Compound  Space group  Case  Method  Result
AcCoNi₄  Cmmm  -  r²SCAN  maximum local magnetic moment 1.95 Bohr magnetons; magnetisation μ_0M 0.43 T; absolute spin polarisation at the Fermi level 60 %; energy gain of the FM state over the most stable alternative spin configuration 68.1 meV per magnetic atom
As₂TeS₂  Cmc2₁  -  optB86b-vdW  V/N 27 Å3/atom
NaSbO3  Cmcm  (010) surface  r²SCAN  surface energy per unit area 0.7 J m⁻²
Sr3ZrSe5  Pmma  -  r²SCAN  total magnetic moment per atom 0.0 μ_B/atom